Within PBEsol, Zn_{In} in GaInO3 (space group #155) (dopant: Zn, 12.5%) is found to have a cell spin magnetic moment of 0.998 Bohr magnetons and a highest spin moment of any atom of 0.087 Bohr magnetons.
Within r²SCAN+rVV10, neutral Vac_{Pb} (site 4 of 5) in Ti4HfPb5O15 (space group #8) (25-atom host supercell) (remark: doubtful: the moment doesn't fit the electron count, so bands are partly filled on this k-mesh) is found to have a cell spin magnetic moment of 0.591 Bohr magnetons and a highest spin moment of any atom of 0.121 Bohr magnetons.
Within PBE, neutral Vac_{Al} in AlN (space group #139) (32-atom simulation cell, -2% equibiaxial strain parallel to (001)) (remark: doubtful: the moment doesn't fit the electron count, so bands are partly filled on this k-mesh) is found to have a cell spin magnetic moment of 0.775 Bohr magnetons and a highest spin moment of any atom of 0.041 Bohr magnetons.
Within vdW-DF-cx, As_{Te} in MgTe (space group #36) (1-in-16 doping, with +1.5% equibiaxial strain parallel to (10-10)) is found to have a cell spin magnetic moment of 0.997 Bohr magnetons and a highest spin moment of any atom of 0.475 Bohr magnetons.
Neutral Vac_{Si} (site 1 of 3) in ordered Ge1.5Si1.5N4 (space group #6) (28-atom host supercell) was studied in PBE+D3(BJ), where its cell spin magnetic moment equals 3.996 Bohr magnetons and its highest spin moment of any atom equals 0.627 Bohr magnetons.
Within mBJ, Sb_{Si} in Hg2SiO4 (space group #70) (1 in every 4 substituted) (remark: doubtful) is found to have a cell spin magnetic moment of 0.285 Bohr magnetons and a highest spin moment of any atom of 0.021 Bohr magnetons.
Within PBEsol, P_{C} in a sheet of C (dopant: P, 3.12%) is found to have a cell spin magnetic moment of 1 Bohr magnetons and a highest spin moment of any atom of 0.052 Bohr magnetons.
Au_{Cd} (next to 1 S and 3 Se) in Zn2Cd2S3Se (space group #156) (1 in every 8 substituted) was studied in PBE+D3 (remark: doubtful: the moment doesn't fit the electron count, so bands are partly filled on this k-mesh), where its cell spin magnetic moment equals 0.556 Bohr magnetons and its highest spin moment of any atom equals 0.140 Bohr magnetons.
C_{N} (site 3 of 3) in Sc2YN3 (space group #164) (dopant: C, 16.7%) was studied in PW91 (remark: doubtful), where its cell spin magnetic moment equals 0.005 Bohr magnetons and its highest spin moment of any atom equals 0.002 Bohr magnetons.
Within r²SCAN+rVV10, N_{O} in HfLi8O6 (space group #148) (dopant: N, 8.33%) is found to have a cell spin magnetic moment of 1 Bohr magnetons and a highest spin moment of any atom of 0.545 Bohr magnetons.
Within PBEsol0, Ga substituting for Pt in Na2PtO3 (space group Fddd) (1 in 4) (remark: doubtful) is found to have a cell spin magnetic moment of 1 Bohr magnetons.
Within PBEsol, neutral Vac_{Ga} in Ga2CdO4 spinel (28-atom host supercell) is found to have a cell spin magnetic moment of 3 Bohr magnetons and a highest spin moment of any atom of 0.421 Bohr magnetons.